DFT results

According to HSE06 on r²SCAN+rVV10 geometries, a free-standing (011) film of 8 cation layers cut from polar orthorhombic (Pca21) ZrO2 (polar axis c, with 1 × (O²⁻ added on the positive face and O²⁻ taken off on the negative face) per 38 Å² cell) (remark: not checked against measurements; includes the effect of the field from its faces' net charge; the bare film is only metastable; it may have no barrier to the lower form; only metastable) has a surface charge-pair formation energy E_f with respect to the clean film (per pair, negative when favoured) of 0.215 eV.